Computed values

tetragonal BaFe2As2, (101) surface plane, 3.8 Å thin film | r2SCAN+rVV10 (remark: doubtful) | DOS near E_F (about ±0.2 eV) 0.735 states/eV per atom
BaZnF4 (Cmc2_1), (010) surface plane, 14.6 Å thin film | B3LYP | theoretical band-gap energy 7.22 eV
ordered Ge0.5Si0.5P (Cm), 2D slab, 2-layer-thick film | PBE0@PBE | theoretical band-gap energy 2.21 eV
CsRbSnF6 (P3m1), (11-20) surface plane, 12.4 Å thin film | GGA-PBE | ionisation energy 8.00 eV
HfTi2N3 (I4/mmm), neutral Hf vacancy, 30-atom cell, from the pure elements | PET-OMAD-S (machine-learned potential) | energy of formation 3.40 eV
TiVC2 (P4/mmm), (110) surface plane, 10.5 Å thin film | r2SCAN meta-GGA | electron work function 4.06 eV
AlCu (R-3m), (10-10) surface, 4.8 Å film | PBE+rVV10L (remark: doubtful: it includes the strain energy of another functional's geometry) | specific surface energy 1.21 J/m²
InGaSb2 (Cm), (010) surface, 11.3 Å film | GGA-PBEsol | mean nearest-neighbour (NN) spacing 2.881 angstrom | height difference between the highest and lowest nuclei in the film 9.557 angstrom | shortest interatomic distance d_min 2.730 angstrom
alpha-W, (111) surface plane, 7.3 Å thin film | PET-OMAD-S (machine-learned potential) | specific surface energy 3.90 J/m² [lab value: W (Im-3m): mean surface energy = 2.9 J/m² (crystal-vapor)]
MnCo (Pm-3m), (110) surface plane, 7.9 Å thin film | MEAM (force field) | specific surface energy 1.67 J/m²
NiFe (P-6m2) | GGA-PBEsol | a 2.472 angstrom | c-axis length 4.056 angstrom | mass density 8.859 g/cm³ | mean nearest-neighbour (NN) spacing 2.472 angstrom | shortest interatomic distance d_min 2.472 angstrom [lab value: NiFe (tetrataenite, P4/mmm): density = 8.275 g/cm³ (calculated from cell)]
ordered WS0.25Se1.75 (P3m1), neutral sulfur on the tungsten site (site 4 of 4), 36-atom supercell, referenced to the pure elements | PBE+D3(BJ) | energy of formation 4.42 eV
ordered AlTe0.5Se0.5 (R3m), 2D slab, 2-layer-thick film | r2SCAN+rVV10 (remark: doubtful) | ionisation energy 5.36 eV
HfZr4Se10 (R-3m), neutral Se vacancy (site 2 of 5), 45-atom cell, from the pure elements | r2SCAN meta-GGA (remark: doubtful: it includes the strain energy of another functional's geometry) | energy of formation 0.19 eV
t-ZrO2, with -1.2% equibiaxial strain applied parallel to (001) | GGA-PBEsol | a 3.544 angstrom | c-axis length 5.204 angstrom [lab value: unstrained ZrO2 (tetragonal, P42/nmc): a = 5.11 Å (face-centred fluorite-type cell)]
HfSn3S8 (Cm), substitutional bismuth on the tin site (site 3 of 3), 1 in every 6 substituted | DFT-LDA (remark: doubtful: it includes the strain energy of another functional's geometry) | substitution energy E_sub 1.34 eV
Ca3BN3 (P4/mmm), neutral vacant calcium site (6-fold site), 28-atom supercell, referenced to the pure elements | PBE+D4 (remark: doubtful: it includes the strain energy of another functional's geometry) | energy of formation 5.01 eV
CdZn2In2O6 (R3m), neutral zinc on the indium site (5-fold site), supercell size: 44 atoms | GGA-PBE | total magnetic moment per cell 1 Bohr magnetons | maximum site-projected spin moment 0.414 Bohr magnetons
PtCuAl3 (P3m1), (11-20) surface, 8.5 Å film | GGA-PBEsol (remark: doubtful: it includes the strain energy of another functional's geometry) | specific surface energy 1.38 J/m²
cotunnite-type PbF2, (010) surface plane, 7.7 Å thin film | r2SCAN meta-GGA | ionisation energy 6.91 eV
HfTi5N6 (C2/m), (100) surface plane, 13.5 Å thin film | GGA-PBE (remark: doubtful: it includes the strain energy of another functional's geometry) | specific surface energy 2.82 J/m²
zinc-blende AlP (F-43m), (110) surface, 7.8 Å film | HSE06@PBE | ionisation energy 6.25 eV
TiGeSi (Fdd2), (100) surface plane, 6.2 Å thin film | SevenNet-0 (machine-learned potential) | specific surface energy 1.33 J/m²
K3P (P6_3/mmc), (0001) surface plane, 10.1 Å thin film | PET-OMat-S (machine-learned potential) | specific surface energy 0.19 J/m²